Task: estimate the r2SCAN result for Co2MnSn (Fm-3m).
Answer: density 9.19 g/cm³, energy above competing phases -19 meV/atom, cohesive energy 4.12 eV/atom and states at Fermi level 0.38 per eV per atom